compound, system, theory, remark, CBM-referenced Gamma-valley energy of the dopant-free host [eV], doping-induced shift of the Γ valley relative to the conduction band edge [eV], "energy of the conduction-band valley 0.81 of the way from the zone centre to X in the undoped crystal, measured from the conduction-band edge [eV]", "shift in CB valley position relative to EC after doping, at 0.81 of the distance from the zone center to X [eV]"
Ge (Fd-3m) with N on 0.781% of the Ge sites (3.4×10²⁰ cm⁻³), "periodic array of neutral dopants, at the undoped r2SCAN lattice, no spin-orbit coupling, conduction band edge taken at L", LAK on r²SCAN geometries, not checked against measurements, 0.032, 0.088, 0.300, 0.017